1. 4H-SiC (No. 186), carbon-site titanium, 4H polytype, hexagonal C site, charge state +2, Ti relaxed off-center, resembling a vacancy-interstitial pair, free-carrier scattering neglected, defect concentration 1×10²⁰ cm⁻³: PBEsol (partly with r2SCAN force constants) + T-matrix and Boltzmann transport (remark: the same calculation in r2SCAN missed its lab check on dopants that give free carriers; the defect's scattering is probably a little low; from a small supercell, whose images affect the defect strongly) mean phonon scattering rate at 2 THz due solely to defect-induced IFC changes 0.55 ns⁻¹, mean phonon scattering rate at 3 THz due solely to defect-induced IFC changes 3.7 ns⁻¹, mean phonon scattering rate at 4 THz due solely to defect-induced IFC changes 21 ns⁻¹, mean phonon scattering rate at 6 THz due solely to defect-induced IFC changes 130 ns⁻¹, mean phonon scattering rate at 8 THz due solely to defect-induced IFC changes 190 ns⁻¹, mean phonon scattering rate at 12 THz due solely to defect-induced IFC changes 210 ns⁻¹